Simulation summary

cadmium tin selenide (Cd3SnSe4) (space group I-42m), Ga(Sn), 1/4 substitution by SevenNet-l3i5 (machine-learned potential) → energy of substitution -0.48 eV
indium gallium selenide (InGaSe2) (space group P3m1), two-dimensional crystal, 2L by r²SCAN+D3(BJ) → E_vac − E_CBM 4.45 eV
Al7P5As2 (space group Cm), Sn(Al) (site 6 of 7), 1/21 substitution by optB86b-vdW (remark: doubtful: it includes the strain energy of another functional's geometry) → energy of substitution 2.03 eV
Ag-Al compound Ag3Al4 (space group R-3m) by DFT (PBEsol) → average volume per atom 16.3 Å³/atom
BaCaPtAl (space group R3m), Sr substituting for Ba, 1 in 7 by r2SCAN meta-GGA → N(E) within ~0.4 eV of EF 0.847 states/eV per atom
barium nickel oxide (BaNiO2) (space group Cmcm), Ir(Ni), 1/8 substitution by vdW-DF-cx → calculated energy gap between occupied and unoccupied states 0.000 eV
KGeCl3 (space group P-1), neutral Vac(Cl) (4-fold site), calculated in a cell of 30 atoms by r²SCAN+D3(BJ)-ATM → total spin magnetic moment of the cell 1 μB, maximum local spin moment 0.217 μB
Ca-Cu-Ga compound Ca4CuGa (space group I422), neutral O(i), calculated in a cell of 24 atoms by HSEsol → N(E) within ~0.4 eV of EF 0.631 states/eV per atom
Ir-Pt compound IrPt8 (space group I4/mmm), (110) face, 5.9-Å-thick slab by r2SCAN meta-GGA → E_vac − EF 5.69 eV
ScIn3GaN5 (space group R3m) by rMS-RPBEl → orientationally averaged effective hole mass (harmonic average) 0.526 m_e
Ti-In compound Ti3In (space group Pm-3n), Mg(In), 1/8 substitution by r2SCAN meta-GGA → N(E) within ~0.4 eV of EF 1.341 states/eV per atom
Y2PTe(11-20) (space group R-3m), 8.1-Å-thick slab by DFT-LDA → N(E) within ~0.2 eV of EF 0.522 states/eV per atom
cesium zinc silicide (Cs2ZnSi) (space group Cmcm), (010) face, 15.5-Å-thick slab by DFT (PBEsol) → E_vac − E_CBM 0.54 eV
La-Rh-Zn compound LaRh2Zn5 (space group Immm), (010) face, 3.7-Å-thick slab by HSEsol (remark: doubtful: it includes the strain energy of another functional's geometry) → surface formation energy 1.15 J m-2
potassium silver vanadium sulfide (K2AgVS4) (space group Fddd), (010) face, 9.6-Å-thick slab by DFT (PBEsol) → E_vac − E_CBM 4.27 eV
strontium lead fluoride (SrPb2F6) (space group Immm), neutral Vac(F) (10-fold site), calculated in a cell of 36 atoms by r2SCAN meta-GGA → total spin magnetic moment of the cell 1 μB, maximum local spin moment 0.096 μB
Sb4Te3 (space group R-3m), vanadium on the Sb site (6-fold site), 1/16 substitution by r2SCAN meta-GGA → energy of substitution -1.09 eV
L10 FeNi (space group P4/mmm), Pd(Fe), Pd doping level: 12.5% by DFT (PBEsol) → N(E) within ~0.4 eV of EF 0.847 states/eV per atom, electron spin polarization in an energy window around EF -40.75 %, total spin magnetic moment of the cell 23.9 μB, maximum local spin moment 2.689 μB
SrMoF6 (space group Fm-3m) by MACE-MPA-0 (machine-learned potential) → frequency of the lowest Γ-point optical mode (negative values denote imaginary frequencies) 24.12 cm-1
La5AuSn2 (space group Pbam), (100) surface, 12.1 Å film by HSE06 hybrid DFT → N(E) within ~0.2 eV of EF 0.603 states/eV per atom
PtHf2S3Se3, two-dimensional crystal by optB86b-vdW → E_vac − E_CBM 4.86 eV
Ti-Ag compound Ti2Ag5 (space group I4/mmm) by r2SCAN meta-GGA → average volume per atom 17.2 Å³/atom
CrFe3Ir4 (space group I4/mmm), (100) surface, 5.6 Å film by DFT (PBEsol) (remark: doubtful) → E_vac − EF 5.14 eV
Cu2SiS3 (space group Fdd2), (010) surface, 16.5 Å film by SevenNet-l3i5 (machine-learned potential) → surface formation energy 0.31 J m-2